First-principles data

- α-cristobalite SiO2(101) surface with 4.9 single silanol groups per nm², surface O atom (bonded to Si, and to Ta of the adsorbate; 0.1 Å above the adsorbate-free surface's top heavy atom) beside the adsorbed product of the step O-Ta(NMe2)4* + H2O → O-Ta(NMe2)3(OH)* + HNMe2 (earlier: Ta(NMe2)5 binds at O-H and loses NMe2 as HNMe2), surface concentration Γ = 0.61 nm⁻²: PBEsol ΔSCF on r²SCAN+rVV10 geometries (remark: its lab check passed, but had no case like this; the product may have lower forms) core-level O 1s binding energy (from the vacuum level of the adsorbate-free surface, calibrated to one measured line) 536.73 eV, core-level O 1s binding-energy shift (relative to the substrate's own line) -1.21 eV
- polar orthorhombic (Pca2_1) Hf0.5Zr0.5O2, Y on 6.25% of cation sites, Ge on 3.12% of cation sites, compensating O vacancies on 1.56% of O sites, cell and ions relaxed to zero stress, single Zr15Hf14Y2GeO63 SQS cell: hybrid DFT (HSE06) (remark: not checked against measurements) calculated band gap (counting any defect levels) 5.2 eV